Computed values

[r2SCAN] HfTiSi₂S₈ (space group #119) (remark: doubtful: the cell and its end members may not have kept one structure): mixing energy relative to HfSiS₄ and TiSiS₄ in the I41/amd structure = 6.317 meV/atom